Computed values

With r²SCAN, we obtain for KGaSe2 (space group C2/c) ((001)-plane biaxial strain: +1.6%) a strain energy per atom of 1.211 meV/atom and an average of the two in-plane principal stresses (tension taken as positive) of 0.382 GPa.
With EAM (force field), we obtain for Ti5Pd (space group Cmmm) an isotropic shear modulus μ (Hill approximation) of 29.73 GPa, an isotropic Young's modulus in the Voigt–Reuss–Hill (VRH) scheme of 82.69 GPa, a ν_VRH of 0.391, a polycrystalline P-wave velocity of 5.507 km s⁻¹, a polycrystalline transverse sound velocity of 2.333 km s⁻¹ and an elastic-constant Debye temperature T_D of 302.4 K.
Calculations on Pb2Sn2Se2TeS (space group Pmm2) with r²SCAN yield a formation energy from the elements of -0.48 eV atom⁻¹.
Calculations on LiFe2IO6 (space group R3) with HISS yield a magnetization M of 0.00 μ_B/atom.
With HSE, we obtain for AlB2N2P (space group I-4m2) (-1.5% uniaxial strain along [110]) a theoretical E_g (direct) of 2.270 eV.
With MACE-MPA-0 (machine-learned potential), we obtain for BaCuSn3 (space group I4mm) (-1% biaxial strain in the (100) plane) a minimum optical phonon frequency ω_min at the Γ point (imaginary modes negative) of 58.11 cm^-1.
With GGA-PBEsol, we obtain for CaLaGa4 (space group Imm2) a formation energy from the elements of -0.59 eV atom⁻¹.
With PET-OMAD-S (machine-learned potential), we obtain for Cd4ZnTe5 (space group I-4m2) (remark: without LO-TO splitting) a maximum zone-center phonon frequency (no LO-TO splitting) of 179 cm^-1.
With MS-B86bl, we obtain for ZrPt2 (space group I4/mmm) a mean atomic volume of 17.3 Å³ per atom.
When SiC (4-layer polytype, P63mc) at ambient pressure is measured, the Young's modulus is 440 GPa (ceramic, mixed 4H/6H, powder with 0.22 wt% O, 3.19 g/cm3). When SiC (hexagonal (4H, 6H), P63mc) at ambient pressure is measured, the C11 is 502 GPa (single crystal, one value given for both 4H and 6H), the C12 is 95 GPa (single crystal, one value given for both 4H and 6H) and the C13 is 56 GPa (single crystal, one value given for both 4H and 6H). When SiC (phase not stated) at ambient pressure is measured, the shear modulus is 168 GPa (298 K). With GGA-PBEsol, we obtain for 4H-SiC (space group P63mc) (at 5 GPa) an isotropic shear modulus μ (Hill approximation) of 189.7 GPa, an isotropic Young's modulus in the Voigt–Reuss–Hill (VRH) scheme of 451.1 GPa, an elastic stiffness c11 of 523.2 GPa, an elastic stiffness c12 of 132.6 GPa and an elastic stiffness c13 of 72.11 GPa.
Calculations on Zr2Co2Ag (space group Immm) ((001)-plane biaxial strain: -1.5%) with TM yield a density of states within about 0.2 eV of the Fermi energy of 0.727 states/eV per atom, a spin polarization P close to the Fermi level of 9.89 % and a largest on-site spin moment of 0.568 μB.
Calculations on HfTiS2Se2 (space group C2/m) with PBEsol+SOC yield a density of states within about 0.2 eV of the Fermi energy of 0.140 states/eV per atom.
Calculations on Li2MgZnN2 (space group R3m) with PET-OMat-S (machine-learned potential) yield a bulk elastic modulus of 106 GPa.
Calculations on fergusonite LuNbO4 (space group C2/c) ((001) biaxial strain, ε_∥ = +2%, ε_⊥ = 0) with GGA-PBEsol yield a minimum optical phonon frequency ω_min at the Γ point (imaginary modes negative) of 100.5 cm^-1.
With HSE, we obtain for YSc2In2N5 (space group I4/mmm) (remark: doubtful) a hole effective mass m_h* harmonically averaged over directions of 0.509 m_0.
Calculations on elpasolite K2LiAlH6 with r²SCAN yield an average high-frequency dielectric constant of 3.263, a long-wavelength index of refraction (isotropic average) of 1.806 and an extraordinary minus ordinary refractive index of 0.000.
With r²SCAN, we obtain for ScAgGa (space group P-6m2) a length of lattice vector a of 4.465 Å, a unit-cell edge length c of 3.195 Å, a density of 6.699 g/cm^3, a mean nearest-neighbour distance of 2.729 Å, a distance from gallium to the closest atom in its first coordination shell of 2.578 Å and a distance from Ga to its farthest first-shell neighbor of 2.578 Å.
Calculations on NbTi2AlB (space group P4/mmm) with HSEsol (remark: without LO-TO splitting) yield a maximum zone-center phonon frequency (no LO-TO splitting) of 765 cm^-1.
Calculations on InGa5NP4As (space group R3) with r²SCAN yield an electron band mass of 0.09 m_0.
With GGA-PBEsol, we obtain for Cu2Te2S (space group C2/m) ((001)-plane biaxial strain: -1.5%) a density of states within about 0.2 eV of the Fermi energy of 0.496 states/eV per atom, a strain energy per atom of 1.294 meV/atom and an average of the two in-plane principal stresses (tension taken as positive) of -0.633 GPa.
With MS-PBEl, we obtain for Fe3PdO (space group Pm-3m) a magnetization M of 1.67 μ_B/atom.
Calculations on Sr3Ga2S6 (space group I4/mmm) with HISS yield a mean atomic volume of 23.6 Å³ per atom.
With GGA-PBEsol, we obtain for Ga5N3O3 (space group Pmm2) an elastic-constant Debye temperature T_D of 427.4 K.
With SOGGA11, we obtain for Mg4Pd6SbAs (space group C2/m) a density of states within about 0.4 eV of the Fermi energy of 0.368 states/eV per atom and an alloy formation enthalpy from the P-3m1 parent compounds Mg2Pd3Sb and Mg2Pd3As of 0.071 meV/atom.
With r2SCAN+D3(BJ), we obtain for C2INO (space group P-1) a minimum optical phonon frequency ω_min at the Γ point (imaginary modes negative) of 31.94 cm^-1.
With rigid-ion Morse (force field), we obtain for BaCa2SiO5 (space group P-42m) a maximum zone-centre phonon frequency ω_max of the modelled cell of 915.5 cm^-1.
With r²SCAN, we obtain for CrNb2CN2 (space group Immm) (+3% biaxial strain in the (010) plane) a density of states within about 0.4 eV of the Fermi energy of 0.426 states/eV per atom, a maximum zone-centre phonon frequency ω_max of the modelled cell of 677.0 cm^-1, a largest on-site spin moment of 2.524 μB, a strain energy per atom of 28.70 meV/atom and an average of the two in-plane principal stresses (tension taken as positive) of 13.22 GPa.
With MACE-MPA-0 (machine-learned potential), we obtain for BaPdBiO6 (space group P312) (remark: without LO-TO splitting) a maximum zone-center phonon frequency (no LO-TO splitting) of 550 cm^-1.
Calculations on CsSnBr3 (space group I4/mcm) with r²SCAN yield a theoretical E_g (direct) of 0.809 eV.
With PET-OMAD-S (machine-learned potential), we obtain for HfNb2Mo (space group P4/mmm) (remark: without LO-TO splitting) a maximum zone-center phonon frequency (no LO-TO splitting) of 212 cm^-1.
Calculations on BaSrZnWO6 (space group F-43m) with r2SCAN0+SOC yield a mean atomic volume of 12.8 Å³ per atom.
Calculations on TlInH2S2 (space group P-1) with r2SCAN+D3(BJ) yield a formation energy from the elements of -0.35 eV atom⁻¹.